First-principles data

At the PBEsol level, the band of the O-H stretch of OH bonded to Hf and Ta (one mode per cell) at the reacting site after the step Ta-O-H* + HfCl4 → Ta-O-HfCl3* + HCl (earlier: TaCl5 binds at O-H and loses Cl as HCl, then H2O replaces the grafted group's Cl with OH, releasing HCl (four times)) on SiO₂(101) (α-cristobalite, 4.9 single silanols/nm²) (lateral cell size 1.6 nm²) (remark: the product may have lower forms) shows a mean length of the stretching bonds of 0.972 Å.